Simulation summary

## N on O's site in amorphous InGaZnO4 (cooled at 270 K/ps), at an O site originally bonded to Zn at 1.87 Å, Zn at 1.98 Å, In at 2.08 Å, In at 2.22 Å, Fermi level at the conduction band minimum, against ½N2 and ½O2
HISS results
remark: a learned potential made the glass; not checked against measurements, and a related check on crystals missed; one site in one model
E_f (q = -1): 3.70 eV